Simulation summary

According to optB86b-vdW+SOC, paramontroseite VO2 [Pnma] has a net magnetization of 0.33 μ_B/atom.
According to r2SCAN meta-GGA, Li2BaSbP [I4mm] (on the lattice of Li2BaAsP) has a mean nearest-neighbour distance of 2.694 angstrom and an average nearest-neighbor distance at the 5-coordinate Sb site of 2.648 angstrom.
At the r2SCAN meta-GGA level, ordered Ga0.2Al0.8N [I4/m] (+1% uniaxial strain along [001]) shows a lowest zone-center optical phonon frequency (negative if imaginary) of 254.7 cm^-1, a κ_l,avg (300 K) of 28.07 W/m·K, a lattice contribution to the thermal conductivity normal to the c axis at 300 K of 28.77 W/m·K, a phonon thermal conductivity along the c-axis at 300 K of 26.67 W/m·K and a directionally averaged lattice thermal conductivity at 300 K without isotope scattering of 28.25 W/m·K.
At the DFT-LDA level, InBiS [P2_1/m] shows a cell volume per atom of 27.5 Å3/atom.